Computed values

We ran transition-state theory with Eckart tunneling on CCSD(T)//ωB97X-D3(BJ) on the gas-phase ligand exchange SiH₂(OCH₃)₂ + SiH₄ → SiH₃OCH₃ + SiH₃OCH₃ (remark: not checked against measurements; part of the path wasn't followed, so the barrier may be higher) and found that its log10 of the high-pressure-limit rate constant (cm³ molecule⁻¹ s⁻¹) at 100 °C is -29.4, its log10 of the high-pressure-limit rate constant (cm³ molecule⁻¹ s⁻¹) at 200 °C is -26.0, its log10 of the high-pressure-limit rate constant (cm³ molecule⁻¹ s⁻¹) at 300 °C is -23.8 and its log10 of the high-pressure-limit rate constant (cm³ molecule⁻¹ s⁻¹) at 400 °C is -22.2.
When the gas-phase reaction MoO2Br2 + SiCl(OSiH3)3 → MoO(OSi(OSiH3)3)Br2Cl (second reactant: a molecular model of a chloride; surface modeled: silica) is calculated with transition-state theory with Eckart tunneling on ωB97M-V//ωB97X-D3(BJ) (remark: not checked against measurements; another of the model's groups binds in the highest saddle, which may lie too low), the log10 of the high-pressure-limit rate constant (cm³ molecule⁻¹ s⁻¹) at 100 °C is -29.2, the log10 of the high-pressure-limit rate constant (cm³ molecule⁻¹ s⁻¹) at 200 °C is -26.7, the log10 of the high-pressure-limit rate constant (cm³ molecule⁻¹ s⁻¹) at 300 °C is -25.1 and the log10 of the high-pressure-limit rate constant (cm³ molecule⁻¹ s⁻¹) at 400 °C is -23.8.
When the gas-phase ligand exchange Sc(Me-amd)Cp2 + BH3 → ScHCp2 + BH2N(C(CH3)(NCH3))(CH3) (Me-amd: N,N'-dimethylacetamidinate) is calculated with transition-state theory with Eckart tunneling on ωB97M-V//ωB97X-D3(BJ) (remark: not checked against measurements; the pair may be trapped as a complex), the log10 of the high-pressure-limit rate constant (cm³ molecule⁻¹ s⁻¹) at 100 °C is -21.5, the log10 of the high-pressure-limit rate constant (cm³ molecule⁻¹ s⁻¹) at 200 °C is -20.1, the log10 of the high-pressure-limit rate constant (cm³ molecule⁻¹ s⁻¹) at 300 °C is -19.1 and the log10 of the high-pressure-limit rate constant (cm³ molecule⁻¹ s⁻¹) at 400 °C is -18.4.
We ran transition-state theory with Eckart tunneling on PBE0-D3(BJ)//ωB97X-D3(BJ) on the gas-phase ligand exchange TiH(CH3)Cp2 + SiH4 → TiH2Cp2 + SiH3CH3 (remark: not checked against measurements) and found that its log10 of the high-pressure-limit rate constant (cm³ molecule⁻¹ s⁻¹) at 100 °C is -21.5, its log10 of the high-pressure-limit rate constant (cm³ molecule⁻¹ s⁻¹) at 200 °C is -20.2, its log10 of the high-pressure-limit rate constant (cm³ molecule⁻¹ s⁻¹) at 300 °C is -19.3 and its log10 of the high-pressure-limit rate constant (cm³ molecule⁻¹ s⁻¹) at 400 °C is -18.6.
When the gas-phase ligand exchange Cu(iPr-amd) + SiH2Cl2 → CuH + SiHCl2N(C(CH3)(NCH(CH3)2))(CH(CH3)2) (iPr-amd: N,N'-diisopropylacetamidinate) is calculated with transition-state theory with Eckart tunneling on r2SCAN-D4//ωB97X-D3(BJ) (remark: not checked against measurements; overstated, as the saddle lies below the reactants), the log10 of the high-pressure-limit rate constant (cm³ molecule⁻¹ s⁻¹) at 100 °C is -11.2, the log10 of the high-pressure-limit rate constant (cm³ molecule⁻¹ s⁻¹) at 200 °C is -12.2, the log10 of the high-pressure-limit rate constant (cm³ molecule⁻¹ s⁻¹) at 300 °C is -12.9 and the log10 of the high-pressure-limit rate constant (cm³ molecule⁻¹ s⁻¹) at 400 °C is -13.3.
We ran transition-state theory with Eckart tunneling on PW6B95-D3(BJ)//ωB97X-D3(BJ) on the gas-phase protolysis of the Ta–Cp bond in TaCp(CO)4 by HCl, giving TaCl(CO)₄ + CpH (remark: the same calculation in ωB97M-V missed its lab check on rates) and found that its log10 of the high-pressure-limit rate constant (cm³ molecule⁻¹ s⁻¹) at 100 °C is -35.1, its log10 of the high-pressure-limit rate constant (cm³ molecule⁻¹ s⁻¹) at 200 °C is -30.5, its log10 of the high-pressure-limit rate constant (cm³ molecule⁻¹ s⁻¹) at 300 °C is -27.5 and its log10 of the high-pressure-limit rate constant (cm³ molecule⁻¹ s⁻¹) at 400 °C is -25.4.
We ran transition-state theory with Eckart tunneling on r2SCAN-D4//ωB97X-D3(BJ) on SiH₂Cl₂ + CH₃CH₂OH → SiH₂ClOCH₂CH₃ + HCl (gas-phase protonolysis) (remark: the same calculation in ωB97M-V missed its lab check on rates; part of the path wasn't followed, so the barrier may be higher) and found that its log10 of the high-pressure-limit rate constant (cm³ molecule⁻¹ s⁻¹) at 100 °C is -18.5, its log10 of the high-pressure-limit rate constant (cm³ molecule⁻¹ s⁻¹) at 200 °C is -17.7, its log10 of the high-pressure-limit rate constant (cm³ molecule⁻¹ s⁻¹) at 300 °C is -17.2 and its log10 of the high-pressure-limit rate constant (cm³ molecule⁻¹ s⁻¹) at 400 °C is -16.8.
We ran transition-state theory with Eckart tunneling on ωB97M-V//ωB97X-D3(BJ) on the gas-phase oxidative addition CuCp + SiH4 → CuH(SiH3)Cp (remark: this method missed its lab check on rates; part of the path wasn't followed, so the barrier may be higher; needs a change of spin, so may be far slower; may be far slower at low pressure; a path in another spin may be far faster) and found that its log10 k (k in cm³ molecule⁻¹ s⁻¹, 100 °C, triplet path, high-pressure limit) is -39.5, its log10 k (k in cm³ molecule⁻¹ s⁻¹, 200 °C, triplet path, high-pressure limit) is -33.5, its log10 k (k in cm³ molecule⁻¹ s⁻¹, 300 °C, triplet path, high-pressure limit) is -29.6 and its log10 k (k in cm³ molecule⁻¹ s⁻¹, 400 °C, triplet path, high-pressure limit) is -26.8.